Si, hafnium at an interstitial site, charge +1, spin 3/2, about Td symmetry, nucleus: Si with 4 Si at 2.35 to 2.36 Å, 6.1 Å from the atom with the most spin, mean of 24 alike
functional: PBEsol on HSE06 geometries
remark: the isotropic part lacks core polarization
isotropic ²⁹Si hyperfine coupling a: -2.26 MHz
axial ²⁹Si hyperfine coupling b (A∥ = a + 2b): -0.33 MHz